| Crystal | Symmetry | System | Functional | Result |
|---|---|---|---|---|
| VTi2Si3C6 | P3m1, no. 156 | at a pressure of 2 GPa | rSCAN | density of states within about 0.4 eV of the Fermi energy 0.276 states/eV per atom |
| NiAlCl6 | C2/m | +3% biaxial strain in the (100) plane | optPBE-vdW | density of states within about 0.4 eV of the Fermi energy 0.332 states/eV per atom; spin polarization P close to the Fermi level 79.36 %; highest spin moment of any atom 0.680 μ_B |
| BaGaP2O8 | C2/m, no. 12 | - | DFT (LDA) | density of states within about 0.4 eV of the Fermi energy 0.680 states/eV per atom |
| IrCo2 | P-3m1 | +2.4% biaxial strain in the (0001) plane, other dimensions held | r²SCAN+rVV10 | density of states within about 0.4 eV of the Fermi energy 1.177 states/eV per atom; highest spin moment of any atom 1.975 μ_B |